Simulation summary

Within r2SCAN+rVV10 with HSE06 band edges, Sn on Te's site in Mg3CdTe4 (space group P-43m) (an ordered alloy, in the growth that favours it most, with chemical potentials relative to the elements of 0 eV for Sn and -1.03 eV for Te) (remark: not checked against measurements) is found to have a charge-state +3 formation energy (EF at the VB maximum) of 0.67 eV, a charge-state +2 formation energy (EF at the VB maximum) of 0.74 eV, a charge-state +1 formation energy (EF at the VB maximum) of 1.81 eV, a charge-state 0 formation energy (EF at the VB maximum) of 2.60 eV, a charge-state -1 formation energy (EF at the VB maximum) of 4.33 eV and a charge-state -2 formation energy (EF at the VB maximum) of 6.79 eV. Within r2SCAN with HSE06 band edges, the point defect Taᵢ in ordered Mg₀.₂₅Zn₀.₇₅Se (space group #215) (an ordered alloy, in the growth that favours it most, with chemical potentials relative to the elements of -0.06 eV for Ta) (remark: a lower state may be missing; an unsure finite-size correction; not checked against measurements) is found to have a charge-state +5 formation energy (EF at the VB maximum) of 0.28 eV, a charge-state +4 formation energy (EF at the VB maximum) of 0.28 eV and a charge-state +3 formation energy (EF at the VB maximum) of 0.33 eV. The point defect Liᵢ in ordered GeSe₀.₇₅S₀.₂₅ (space group #2) (an ordered alloy, in the growth that favours it most, with chemical potentials relative to the elements of -2.18 eV for Li) was studied in r2SCAN+rVV10 with HSE06 band edges + a hydrogenic model with r2SCAN's band mass (remark: a lower state may be missing; not checked against measurements), where its charge-state 0 formation energy (EF at the VB maximum) equals 2.11 eV. Ga on Ti's site in Pb2ZrTiO6 (space group R3m) (in the growth that favours it most, with chemical potentials relative to the elements of -3.57 eV for Ga and -8.05 eV for Ti) was studied in r2SCAN with HSE06 band edges (remark: not checked against measurements), where its charge-state +1 formation energy (EF at the VB maximum) equals 1.55 eV and its charge-state 0 formation energy (EF at the VB maximum) equals 1.62 eV. Se on O's site in HfSiO4 (space group I41/amd) (in the growth that favours it most, with chemical potentials relative to the elements of 0 eV for Se and -3.5 eV for O) was studied in r2SCAN with HSE06 band edges (remark: not checked against measurements), where its charge-state +3 formation energy (EF at the VB maximum) equals -1.51 eV, its charge-state +2 formation energy (EF at the VB maximum) equals 0.01 eV, its charge-state +1 formation energy (EF at the VB maximum) equals 1.78 eV, its charge-state 0 formation energy (EF at the VB maximum) equals 3.96 eV, its charge-state -1 formation energy (EF at the VB maximum) equals 10.17 eV and its charge-state -2 formation energy (EF at the VB maximum) equals 15.61 eV. Nb on Mg's site in rutile MgF2 (space group P42/mnm) (in the growth that favours it most, with chemical potentials relative to the elements of 0 eV for Nb and -3.05 eV for Mg) was studied in r2SCAN with HSE06 band edges (remark: not checked against measurements), where its charge-state +1 formation energy (EF at the VB maximum) equals -4.32 eV, its charge-state 0 formation energy (EF at the VB maximum) equals 2.12 eV and its energy of defect formation with the Fermi level at the gap centre equals 0.41 eV. Within r2SCAN with HSE06 band edges + a hydrogenic model with r2SCAN's band mass, the point defect Be_Ga in ordered Ga₀.₈₇₅Al₀.₁₂₅As (space group #216) (an ordered alloy, on the 4a site with 4 As neighbours at a mean 2.46 Å, in the growth that favours it most, with chemical potentials relative to the elements of -0.1 eV for Be and -0.6 eV for Ga) (remark: not checked against measurements) is found to have a charge-state 0 formation energy (EF at the VB maximum) of 0.52 eV. The point defect Be_Al in luzonite-type Ga₀.₇₅Al₀.₂₅As (an ordered alloy, in the growth that favours it most, with chemical potentials relative to the elements of -0.1 eV for Be and -0.94 eV for Al) was studied in r2SCAN with HSE06 band edges (remark: not checked against measurements), where its charge-state -1 formation energy (EF at the VB maximum) equals 0.63 eV and its energy of defect formation with the Fermi level at the gap centre equals -0.21 eV. Interstitial B in InAl3As4 (space group P-43m) (an ordered alloy, in the growth that favours it most, with chemical potentials relative to the elements of -0.11 eV for B) was studied in r2SCAN with HSE06 band edges (remark: a lower state may be missing; not checked against measurements), where its charge-state +3 formation energy (EF at the VB maximum) equals 2.62 eV, its charge-state +2 formation energy (EF at the VB maximum) equals 2.80 eV, its charge-state +1 formation energy (EF at the VB maximum) equals 2.80 eV, its charge-state 0 formation energy (EF at the VB maximum) equals 4.23 eV, its charge-state -1 formation energy (EF at the VB maximum) equals 5.75 eV and its charge-state -2 formation energy (EF at the VB maximum) equals 8.12 eV. Within r2SCAN with HSE06 band edges, the point defect Ag_In in ordered In₀.₂₅Al₀.₇₅P (space group #215) (an ordered alloy, in the growth that favours it most, with chemical potentials relative to the elements of 0 eV for Ag and -0.68 eV for In) (remark: the defect may not keep this charge in a larger cell; not checked against measurements) is found to have a charge-state +2 formation energy (EF at the VB maximum) of 2.52 eV. Within r2SCAN with HSE06 band edges + a polaron self-interaction correction, the point defect Au_Zn in cubic ZnS (in the growth that favours it most, with chemical potentials relative to the elements of -0.26 eV for Au and -1.97 eV for Zn) (remark: not checked against measurements) is found to have a charge-state 0 formation energy (EF at the VB maximum) of 1.36 eV. The point defect B_Mo in 2H-MoS₂ (space group #194) (in the growth that favours it most, with chemical potentials relative to the elements of -0.75 eV for B and -2.38 eV for Mo) was studied in r2SCAN+rVV10 with HSE06 band edges (remark: not checked against measurements), where its charge-state 0 formation energy (EF at the VB maximum) equals 3.74 eV. Within r2SCAN+rVV10 with HSE06 band edges, I on Sb's site in Al2SbAs (space group P-4m2) (an ordered alloy, in the growth that favours it most, with chemical potentials relative to the elements of -1.06 eV for I and -0.48 eV for Sb) (remark: not checked against measurements) is found to have a charge-state +2 formation energy (EF at the VB maximum) of 0.29 eV, a charge-state +1 formation energy (EF at the VB maximum) of 1.41 eV, a charge-state 0 formation energy (EF at the VB maximum) of 2.61 eV and an energy of defect formation with the Fermi level at the gap centre of 1.62 eV. Within r2SCAN with HSE06 band edges, the point defect Sc_W in WO₃ (space group #14) (in the growth that favours it most, with chemical potentials relative to the elements of -8.23 eV for Sc and -5.96 eV for W) (remark: not checked against measurements) is found to have a charge-state +2 formation energy (EF at the VB maximum) of 2.54 eV, a charge-state +1 formation energy (EF at the VB maximum) of 3.44 eV, a charge-state 0 formation energy (EF at the VB maximum) of 4.46 eV and a charge-state -3 formation energy (EF at the VB maximum) of 8.84 eV.